Crystal; Space group; Theory; Result
Bi3Pd12Mn; P4/mmm, No. 123; r2SCAN; "modulus of rigidity (G) 46 GPa; modulus of elasticity in tension 126 GPa"
Zn3Ag; P63/mmc, No. 194; r2SCAN; incompressibility 103 GPa
CdMg2S3; Fdd2, No. 43; r2SCAN; magnetic moment 0.00 μB/atom
Ag2SiF6; C2/m, No. 12; G0W0 with spin-orbit coupling; calculated bandgap 6.22 eV